[HSE06-D3(BJ)//r²SCAN+rVV10] Si(100)-(2×1), with one F on each dimer atom, etch step (*Ge)SiF3 + HF(g) → *GeH + SiF4(g) (HF breaking the last Si-Ge back bond; once the site has reacted with 2 F2; Ge in place of two of the site's Si neighbours), 1.18 nm² cell (remark: not checked against measurements): adsorption energy before reaction (negative if bound) = -0.22 eV
[HSE06-D3(BJ)//r²SCAN+rVV10 with a CCSD(T) cluster correction] α-cristobalite SiO2(101) with 4.9 Si-H per nm², etch step (*O)3SiH + H2O(g) → (*O)3Si(OH) + H2(g) (H2O replacing H), 1.63 nm² supercell (remark: not checked against measurements): reactant adsorption energy (negative if bound) = -0.19 eV, relative energy of the separated products (separated reactants = 0) = -1.02 eV, ΔE (separated reactants → adsorbed products) = -1.09 eV, desorption energy of the gas-phase product = 0.07 eV